r2SCAN gives Zn5InTe6 (R3m, #160) an average volume per atom of 29.1 A^3/atom.
r2SCAN predicts that Zr8Ti15GeO47 (P1) has an average volume per atom of 10.7 A^3/atom.
r2SCAN gives Zr3CoAl5 (P-3m1, #164) an average volume per atom of 17.0 A^3/atom.
r2SCAN predicts that Mg3AsN (Pnma, #62) has an average volume per atom of 14.8 A^3/atom.
r2SCAN predicts that Ni5Cu10BN (P3m1, #156) has an average volume per atom of 10.7 A^3/atom.
r2SCAN gives Sc2SbSe (Fd-3m, #227) an average volume per atom of 22.8 A^3/atom.
r2SCAN gives FeCr7N16 (P-6m2) an average volume per atom of 7.8 A^3/atom.
r2SCAN predicts that Cs4ZrTiAs4 (I-4, #82) has an average volume per atom of 36.2 A^3/atom.
r2SCAN predicts that Ba6Sc2Al3IrO15 (P-6m2, #187) has an average volume per atom of 15.7 A^3/atom.
r2SCAN predicts that Be2WMoN4 (Pmn21, #31) has an average volume per atom of 8.8 A^3/atom.
r2SCAN+U gives GeMoO4 (P21212) an average volume per atom of 10.3 A^3/atom.
r2SCAN+U+rVV10 gives Pb2Mn3O8 (C2/m, #12) an average volume per atom of 13.0 A^3/atom.
r2SCAN+D4 gives Li4Pt(C6H4O2N)(C6H4O3N)3·4H2O (P1) an average volume per atom of 9.5 A^3/atom.
r2SCAN predicts that ordered V3Ge0.5Si0.5 (Pm-3, #200) has an average volume per atom of 13.0 A^3/atom.
r2SCAN predicts that Zr20Sb12N3Br (P-31m, #162) has an average volume per atom of 20.5 A^3/atom.
r2SCAN gives Pd15Te4 (P213, #198) (spin-paired calculation) an average volume per atom of 16.6 A^3/atom.